First-principles data

## CoRuZr<sub>2</sub> in P4/mmm
r2SCAN results
plasma frequency ω<sub>p</sub>: 5.00 eV
root mean square (RMS) electron velocity on the Fermi surface: 5.79 ×10⁵ m/s
ρ<sub>0</sub> × λ: 11.9 ×10⁻¹⁶ Ω m²
minimum unscreened plasma frequency: 4.97 eV
highest plasma frequency ω<sub>p</sub> in any direction: 5.05 eV
ρ<sub>0λ</sub> along the best axis: 11.7 ×10⁻¹⁶ Ω m²

## LaMnSbO in P4/nmm
r2SCAN results
C<sub>11</sub>: 132 GPa
C<sub>12</sub>: 39.2 GPa
C<sub>13</sub>: 43.5 GPa
C<sub>33</sub>: 81.4 GPa
C<sub>44</sub>: 34.5 GPa
C<sub>66</sub>: 46.0 GPa